* Ga3Al2P2Sb3 (space group R3m): MACE-MPA-0 (machine-learned potential) lowest optical phonon at the zone centre (negative if imaginary) 34.63 cm⁻¹
* Hg6SSe2Te3 (space group P3m1): r²SCAN lowest optical phonon at the zone centre (negative if imaginary) 13.12 cm⁻¹